formula; space group; system; theory; remark; result
B2 RhGa(110) surface; #221; 10.6 Å film; WC; doubtful: it includes the strain energy of another functional's geometry; surface energy γ 1.40 J m⁻²
IrCuB; Fdd2; (100) surface, 8.6 Å film; GGA-PBEsol; -; average DOS within approximately ±0.2 eV of the Fermi level 0.364 states/eV per atom
Y5Ni2As; #69; -; r²SCAN; -; "length of lattice vector a 10.66 Å; b lattice parameter 10.66 Å; c 12.97 Å"
Ce2Pd2Pb(100) surface; #127; 11.7 Å film; HSE; doubtful: it includes the strain energy of another functional's geometry; surface energy γ 1.24 J m⁻²
CuIn; #194; neutral B at an interstitial site, 24-atom cell, Cu-rich; HSE; doubtful: it includes the strain energy of another functional's geometry; E_f 1.88 eV
Pd12Ag3Cu; #123; neutral vacant Ag site (site 2 of 2), 32-atom cell; r²SCAN; -; average DOS within approximately ±0.4 eV of the Fermi level 0.940 states/eV per atom
ordered Mo0.5W0.5Rh2; #2; -; r2SCAN+SOC; doubtful: it includes the strain energy of another functional's geometry; mixing enthalpy with respect to Cmcm MoRh2 and Cmcm WRh2 -0.200 meV atom⁻¹
Hf2Si; #140; Cr replacing Hf, 1 in 16; GGA-PBEsol; -; average DOS within approximately ±0.4 eV of the Fermi level 0.490 states/eV per atom
AuZnGe; #216; Ni replacing Zn, 1 in 8; GGA-PBEsol; -; average DOS within approximately ±0.4 eV of the Fermi level 0.350 states/eV per atom
Sr2Zn2InGa5; #5; -; GGA-PBEsol; -; B_0 55 GPa
Pt2Te(0001) surface; #194; 17.4 Å film; HSE; doubtful: it includes the strain energy of another functional's geometry; surface energy γ 1.82 J m⁻²
YNbSn; #129; -; MS1; -; average DOS within approximately ±0.2 eV of the Fermi level 0.997 states/eV per atom
CaPb2Te3(10-10) surface; #164; 11.8 Å film; LDA; -; VBM depth below vacuum 5.11 eV
Rb2P2MnS6; #14; -; LDA; -; net magnetization 0.45 Bohr magnetons per atom
FeGeOSe; #29; two-dimensional (2D) nanosheet, 1 layer; BEEF-vdW; not the ground state; net magnetization 1.00 Bohr magnetons per atom
La2Ir4GaAs3; #115; neutral antisite Ir on the La sublattice, 30-atom cell; r²SCAN; -; "mean outward NN displacement Δr around the defect -0.023 Å; maximum host-atom displacement 0.271 Å"
WMoS3Se; #26; two-dimensional (2D) nanosheet, 3 layers; HSE06+D3; doubtful; VBM depth below vacuum 6.12 eV
In4GaAl2As7; #8; Sb replacing As (site 3 of 7), 1 in 21; r²SCAN; -; substitution energy 0.57 eV
Mg2RuH6(111) surface; #225; 15.2 Å film; BLYP; -; VBM depth below vacuum 5.01 eV
TaWCr2; #123; neutral vacant Cr site, 32-atom cell; r²SCAN; -; average DOS within approximately ±0.4 eV of the Fermi level 0.698 states/eV per atom
SrH2O2; #62; Ba replacing Sr, 1 in 8; HISS; -; "calculated largest eigenvalue gap in the neighborhood of the Fermi level 6.672 eV; calculated energy gap between occupied and unoccupied states 6.672 eV"
Ca4AuAg2; #166; neutral C at an interstitial site, 28-atom cell; GGA-PBEsol; -; average DOS within approximately ±0.4 eV of the Fermi level 0.621 states/eV per atom
Ti4Ta3NbC8; #12; -; GGA-PBEsol; -; B_0 300 GPa
HfCrFeAl; F-43m; -; r²SCAN; -; formation energy per atom -0.24 eV atom⁻¹